First-principles data

the Σ51 (551)[1-10] symmetric tilt grain boundary in fcc Cu, pulled along its normal at 0 K with the lateral lattice held, 48-site bicrystal 2.5 Å across at its narrowest with boundaries 12 Å apart, 450 eV cutoff, strain counted from the clean bicrystal's length, tension positive by DFT-r2SCAN (remark: not fully relaxed) => normal traction at 22.5% strain 12.5 GPa, normal traction at 24% strain 12.8 GPa, normal traction at 27% strain 13.2 GPa, normal traction at 30% strain 13.1 GPa